Computed values

Sodium at the aluminum position in wurtzite aluminium nitride (charge +1, spin 3/2, about C3v symmetry, nucleus: Na with 4 N at 2.19 to 2.22 Å, part of the defect, 2.19 Å from the atom with the most spin) was studied in DFT-HSE06 (remark: the isotropic part lacks core polarization), where its A(²³Na) principal component of smallest magnitude equals -17.6 MHz, its ²³Na A-tensor eigenvalue with the second-largest absolute value equals -17.6 MHz and its ²³Na HFC principal value A_i (largest in magnitude) equals -25.3 MHz.